Computed values

## Ge4SSe3 (space group Pm), +3.6% biaxial strain in the (001) plane
rev-vdW-DF2 results
distance from Se to its farthest first-shell neighbor: 2.635 Å
(001) out-of-plane strain: -1.580 %

## ordered CuGa0.5Al0.5O2 (space group P2/m), at 10 GPa
DFT-PBE results
lattice parameter a: 4.999 Å
lattice constant b: 2.877 Å
lattice constant c: 5.927 Å
density ρ: 5.840 g/cm^3
mean nearest-neighbor separation: 1.870 Å
shortest O–X distance (X in the first shell): 1.846 Å